NiAs-type SnCu, at 2 GPa by r²SCAN => density of states within about 0.2 eV of the Fermi level 0.291 states/eV per atom, mean Fermi velocity 11.82 10⁵ m/s, Drude plasma energy (mean over directions) 8.357 eV, Drude plasma energy (in the basal plane) 8.672 eV, Drude plasma energy (along c) 7.690 eV, resistivity times mean free path, ρλ (mean over directions) 9.020 10⁻¹⁶ Ω m²
CaF2-type PtGa2 by GGA-PBEsol => density of states within about 0.2 eV of the Fermi level 0.377 states/eV per atom, mean Fermi velocity 10.58 10⁵ m/s, Drude plasma energy (mean over directions) 8.263 eV, resistivity times mean free path, ρλ (mean over directions) 8.078 10⁻¹⁶ Ω m²
ZnGa2 (space group Fm-3m, #225) by WC => density of states within about 0.2 eV of the Fermi level 0.333 states/eV per atom
Mo3TiN4 (space group Pm-3m, #221) by GGA-PBEsol (remark: doubtful) => density of states within about 0.2 eV of the Fermi level 0.720 states/eV per atom
L12 ZrIr3 (space group Pm-3m) by WC => density of states within about 0.2 eV of the Fermi level 0.687 states/eV per atom, mean Fermi velocity 5.215 10⁵ m/s
W3Ru (space group Pm-3m), on the lattice of W3Ni by revPBE => density of states within about 0.2 eV of the Fermi level 0.945 states/eV per atom, mean Fermi velocity 5.947 10⁵ m/s
4H-Ag (space group P63/mmc), at 2.5 GPa by PBE+rVV10L => density of states within about 0.2 eV of the Fermi level 0.276 states/eV per atom, mean Fermi velocity 13.52 10⁵ m/s
TiRhAl2 (space group P4/mmm, #123) by GGA-PBE => density of states within about 0.2 eV of the Fermi level 0.721 states/eV per atom, mean Fermi velocity 3.792 10⁵ m/s